First-principles data

Crystal  Symmetry  Functional  Remark  Result
Pb₉C₃₆ClF₁₇  P1  HSE06  -  theoretical energy band gap 0.00 eV
CaHSBr  P6₃mc  r2SCAN+rVV10  -  crystallographic density D_x 2.61 g/cm3; formation energy ΔE_cp relative to the most competing phases 29 meV atom⁻¹; atomisation energy per atom 3.80 eV per atom
Cs₂LiMnCl₆  C2/m  r2SCAN+U+rVV10  the magnetic order is undecided  net magnetization 0.40 μ_B/atom
GaNbO₄  C2/m  r2SCAN  -  shear modulus 67.3 GPa; Young's modulus 180 GPa